Calculated properties

- hexagonal cesium sodium sulfide (CsNaS) (P-6m2): PBEsol C13 7.27 GPa, C33 31.26 GPa, C44 7.80 GPa, Poisson's ratio (Voigt–Reuss–Hill average) 0.290, isotropic aggregate VP 3.203 km s⁻¹, transverse sound velocity vt of the polycrystalline aggregate 1.742 km s⁻¹
- hexagonal CdBaOSe (P6₃mc): LDA C13 40.16 GPa, C33 64.27 GPa, C44 25.44 GPa, Poisson's ratio (Voigt–Reuss–Hill average) 0.325, isotropic aggregate VP 3.803 km s⁻¹, transverse sound velocity vt of the polycrystalline aggregate 1.936 km s⁻¹
- tetragonal Mg-Zr-Sn compound MgZr₂Sn (I4/mmm): HSE06 C13 65.29 GPa, C33 146.3 GPa, C44 84.34 GPa, Poisson's ratio (Voigt–Reuss–Hill average) 0.252, isotropic aggregate VP 5.177 km s⁻¹, transverse sound velocity vt of the polycrystalline aggregate 2.982 km s⁻¹
- rhombohedral thallium vanadium fluoride (TlVF₆) (R-3m): LDA C13 14.13 GPa, C33 72.20 GPa, C44 3.63 GPa, Poisson's ratio (Voigt–Reuss–Hill average) 0.356, isotropic aggregate VP 3.074 km s⁻¹, transverse sound velocity vt of the polycrystalline aggregate 1.452 km s⁻¹
- tetragonal ordered CdSn₀.₅Ge₀.₅P₂ (I-4): PBEsol C13 55.23 GPa, C33 94.36 GPa, C44 44.72 GPa, Poisson's ratio (Voigt–Reuss–Hill average) 0.293, isotropic aggregate VP 4.880 km s⁻¹, transverse sound velocity vt of the polycrystalline aggregate 2.642 km s⁻¹
- tetragonal Sr-Zr-Rh compound SrZrRh₂ (P4/mmm): HSE06 C13 53.22 GPa, C33 170.1 GPa, C44 29.79 GPa, Poisson's ratio (Voigt–Reuss–Hill average) 0.315, isotropic aggregate VP 4.399 km s⁻¹, transverse sound velocity vt of the polycrystalline aggregate 2.285 km s⁻¹
- tetragonal Mo-Pt-Ag compound MoPt₂Ag (P4/mmm): PBEsol C13 170.1 GPa, C33 306.0 GPa, C44 97.83 GPa, free-carrier plasma energy averaged over all directions 5.844 eV, bare in-plane plasma frequency ωp,ab 6.073 eV, c-axis Drude plasma frequency 5.357 eV
- tetragonal MgRb₂GeTe₄ (I-42m): PBEsol C13 8.54 GPa, C33 47.11 GPa, C44 7.54 GPa, Poisson's ratio (Voigt–Reuss–Hill average) 0.279, isotropic aggregate VP 2.545 km s⁻¹, transverse sound velocity vt of the polycrystalline aggregate 1.410 km s⁻¹
- tetragonal In₂MgGeN₄ (I-4): PBEsol C13 118.5 GPa, C33 198.3 GPa, C44 98.69 GPa, Poisson's ratio (Voigt–Reuss–Hill average) 0.298, isotropic aggregate VP 6.326 km s⁻¹, transverse sound velocity vt of the polycrystalline aggregate 3.394 km s⁻¹
- MgGa2SnN4 (I-42m): PBEsol C13 127.6 GPa, C33 223.1 GPa, C44 114.3 GPa, Poisson's ratio (Voigt–Reuss–Hill average) 0.286, isotropic aggregate VP 6.819 km s⁻¹, transverse sound velocity vt of the polycrystalline aggregate 3.730 km s⁻¹
- tetragonal Pd-Ag-Al compound Pd₂AgAl (P4/mmm): r2SCAN C13 128.3 GPa, C33 178.3 GPa, C44 73.69 GPa, Poisson's ratio (Voigt–Reuss–Hill average) 0.341, isotropic aggregate VP 4.773 km s⁻¹, transverse sound velocity vt of the polycrystalline aggregate 2.342 km s⁻¹
- rhombohedral ordered ScSe₀.₅S₀.₅ (R-3m): PBEsol C13 73.51 GPa, C33 151.4 GPa, C44 76.06 GPa, Poisson's ratio (Voigt–Reuss–Hill average) 0.280, isotropic aggregate VP 6.034 km s⁻¹, transverse sound velocity vt of the polycrystalline aggregate 3.334 km s⁻¹